Simulation summary

At the r2SCAN+rVV10//rev-vdW-DF2 level, transfer of the cyclic CCHCHCHCH ligand from adsorbed Ir(cyclo[CCHCHCHCH])(C2H4)2 to the Ir(100) surface, giving Ir(C2H4)2* and cyclo[CCHCHCHCH]* (remark: this method puts whole depositions too far uphill; an adsorbate's ring lies on the surface, and has nearly left its metal; a bond is so stretched that an adsorbate may be little more than its pieces) shows a reaction energy (each species adsorbed separately) of -0.13 eV.
At the optB88-vdW//rev-vdW-DF2 level, the reaction Al(Me-amd)(C2H5)2* → Al(C2H5)2* + Me-amd* on Al/Cu-terminated η2-CuAl(001) (axes b < c < a) (Me-amd: N,N'-dimethylacetamidinate) (remark: this method puts whole depositions too far uphill) shows a reaction energy (each species adsorbed separately) of -0.12 eV.
At the RPBE//rev-vdW-DF2 level, H atom transfer from adsorbed CH3OH to the Al-terminated Ni2Al3(10-11) surface, leaving CH3O* (remark: not checked against measurements) shows a reaction energy (each species adsorbed separately) of -1.40 eV.
At the r2SCAN+rVV10//rev-vdW-DF2 level, the reaction Si2H6* → SiH3SiH2* + H* on Rh(211) precovered with 1.7 hfac per nm² (1.78 nm² cell, hfac: hexafluoroacetylacetonate) (remark: not checked against measurements; an adsorbed state may be short-lived; only a state on top of the layer, and a chemisorbed one may have been missed; it may split as it lands; the layer rearranges into a higher form than its reference, and a lower one may exist; an adsorbate has partly split; the layer has a lower arrangement that the search missed; the search may have missed a lower arrangement of the layer; the slab's lower magnetic state isn't used) shows a reaction energy (each species adsorbed separately) of -3.59 eV.
At the r2SCAN+rVV10//rev-vdW-DF2 level, the decomposition SiFN(CH3)2* → N(CH3)2* + SiF* on Si/Ti-terminated C54-structured TiSi2(131) (axes a < b < c) (remark: not checked against measurements) shows a reaction energy (each species adsorbed separately) of 0.47 eV.
According to optB88-vdW//rev-vdW-DF2, the reaction Al(N(CH3)2)2(MeCp)* → Al(N(CH3)2)2* + (MeCp)* on Al-terminated D023-ZrAl3(110) (remark: this method puts whole depositions too far uphill) has a reaction energy (each species adsorbed separately) of -0.19 eV.
According to optB88-vdW//rev-vdW-DF2, the reaction SiH4* → SiH3* + H* on Mo(321) precovered with 5.4 Si per nm² (1.11 nm² cell) (remark: not checked against measurements; an adsorbed state may be short-lived; it may split as it lands) has a reaction energy (each species adsorbed separately) of -0.88 eV.
At the HSE06-D3(BJ)//r2SCAN+rVV10 level, the reaction SnH2* → SnH* + H* (decomposition of an adsorbed fragment; the group's H moves to a surface Ge atom that is bonded to its site) bridging neighbouring atoms of two dimers in one row (Ge and Ge) on otherwise bare Si(001) 2×1 surface whose outermost layer is Ge (2.36 nm² cell) (remark: not checked against measurements; the reference surface relaxed to a lower form) shows a reaction energy of -0.28 eV and a reaction energy (to the product, at the best site found) of -0.72 eV.